Formula & Symmetry & System & Functional & Remark & Result \\
\hline
ZrSnTe4 & P2/m & sheet, 1 layer & PBE+D3(BJ) & doubtful: the k-mesh, or the interpolation on it, may be too coarse & density of states within about 0.2 eV of the Fermi level 0.321 states/eV per atom \\
O2 Ti3 & R3̄c & - & r2SCAN meta-GGA & doubtful & density of states within about 0.2 eV of the Fermi level 0.281 states/eV per atom \\
Ag1 Li1 & R3̄m & (101̄0) face, film thickness 6.8 Å & DFT (PBE) & - & density of states within about 0.2 eV of the Fermi level 0.339 states/eV per atom \\
rutile VO2 & P42/mnm & (100) surface, 6.8 Å film & DFT (PBE) & - & density of states within about 0.2 eV of the Fermi level 0.382 states/eV per atom; spin polarisation near the Fermi level 96.54 %; largest spin moment on one atom 1.458 μB \\
Ni2 S2 Tl1 & I4/mmm & - & r2SCAN+rVV10 & - & density of states within about 0.2 eV of the Fermi level 0.881 states/eV per atom \\
TiSi (titanium monosilicide) & - & slab model of the (100) surface, ≈11 Å thick, Ti → Zr substitution at the outermost Ti sites & DFT (PBEsol) & doubtful & density of states within about 0.2 eV of the Fermi level 0.574 states/eV per atom \\
CrB (chromium monoboride) & - & slab model of the (001) surface, ≈9 Å thick, Cr → Mo substitution at the outermost Cr sites & DFT (PBEsol) & - & density of states within about 0.2 eV of the Fermi level 0.759 states/eV per atom \\
Co3 Ir1 & Cmc2₁ & (110) face, film thickness 8.7 Å & DFT (PBE) & - & density of states within about 0.2 eV of the Fermi level 1.268 states/eV per atom; spin polarisation near the Fermi level -48.07 %; largest spin moment on one atom 1.925 μB \\
Pb2 Pd1 & I4/mcm & (101) face, film thickness 9.1 Å & DFT (PBEsol) & doubtful & density of states within about 0.2 eV of the Fermi level 0.558 states/eV per atom \\
EuGe2-type CaSi2 & P-3m1 & (11-20) surface, 11.6 Å film & DFT (PBE) & - & density of states within about 0.2 eV of the Fermi level 0.193 states/eV per atom \\
ZnAl & R-3m & (11-20) surface, 8.6 Å film & WC & doubtful: the k-mesh, or the interpolation on it, may be too coarse & density of states within about 0.2 eV of the Fermi level 0.335 states/eV per atom \\
Cu3 Sn1 & P6₃/mmc & (0001) face, film thickness 4.2 Å & DFT (PBE) & - & density of states within about 0.2 eV of the Fermi level 0.509 states/eV per atom \\